Calculated properties

monoclinic Mg$_{4}$CuO$_{5}$ [C2/m], ion: O, by: vacancy, directions: 1 by r2SCAN+U (on a learned potential's structures, which DFT didn't relax again where its forces were small, with any size correction from that potential's own relaxations) => E$_{m}$(V_O) along the lowest-barrier path 2.57 eV